Calculated properties

| compound | symmetry | theory | result |
|---|---|---|---|
| tetragonal SrAu2Sn2 | #129 | DFT (r2SCAN) | Au–Sn nearest-neighbor distance 2.68 angstrom; Sr–Sn nearest-neighbor distance 3.57 angstrom |
| Y2TiPt3Si4 | P-4m2 | DFT (r2SCAN) | Pt–Si nearest-neighbor distance 2.41 angstrom; Ti–Si nearest-neighbor distance 2.54 angstrom; Y–Si nearest-neighbor distance 3.12 angstrom |
| rhombohedral K4SrPu3O12 | #148 | r2SCAN+U | Pu–O nearest-neighbor distance 1.90 angstrom; Sr–O nearest-neighbor distance 2.42 angstrom; K–O nearest-neighbor distance 2.86 angstrom |
| triclinic C12H12F6N4Si | #2 | r2SCAN+rVV10 | N–H nearest-neighbor distance 1.03 angstrom; C–H nearest-neighbor distance 1.07 angstrom; C–N nearest-neighbor distance 1.32 angstrom; smallest carbon–carbon separation d_min 1.36 angstrom; H–F nearest-neighbor distance 1.67 angstrom; Si–F nearest-neighbor distance 1.69 angstrom |